compound	symmetry	case	theory	remark	calculated VBM–CBM gap [eV]	measured
α′-gallium sesquisulfide	No. 9	ε_biax = +2.4% in the (001) plane, all other strains zero	r²SCAN	-	2.25	unstrained Ga2S3 (Cc): band gap 2.8 eV
rhombohedral ordered Hg₀.₄Zn₀.₆S	No. 160	-	LDA	-	0.31	-
InBPSb	Pmm2	-	HSE12s	-	0.00	-
triclinic CuAgIn₂S₂Se₂	No. 1	-	PBEsol0	-	1.57	-
rhombohedral GeSc₂Se₄	No. 160	-	r²SCAN	-	0.20	-
orthorhombic Sc₄Se₃SCl₄	No. 42	-	LC-ωPBE	-	7.19	-
tetragonal lead titanium oxide	No. 99	-3.6% [100] uniaxial strain, lateral dimensions fixed	DSH	-	3.44	-
orthorhombic CdHg₂ZnTe₄	No. 38	-	r²SCAN	-	0.31	-
orthorhombic CdSnPAs	No. 24	-2% biaxial strain parallel to (100)	HISS	-	1.19	-
cubic IrPTe	No. 198	lattice fixed to that of IrAsTe	DSH	-	1.69	-
SiGe	P-3m1	-	WC	doubtful: the gap is so narrow that the bands may be crossed or inverted	0.04	Si0.5Ge0.5 (alloy, amorphous): optical gap 1.45 eV (film, hydrogenated a-Si,Ge:H, about 50 at.% Ge, glow discharge, Tauc plot)
orthorhombic SrCaMgAsP	No. 36	-	HISS	-	1.97	-